Simulation summary

When interstitial O$_{2}$ in a-InGaZnO$_{4}$ (cooling rate 3 K/ps) (defect charge 0, O$_{2}$ in the triplet state, with no O–metal bonding) is calculated with r²SCAN (remark: a learned potential made the glass), the r(O–O) is 1.210 Å, the highest harmonic frequency from a partial Hessian of the defect atoms only is 1537 1/cm and the Bader charge averaged over those O atoms is -0.06 e.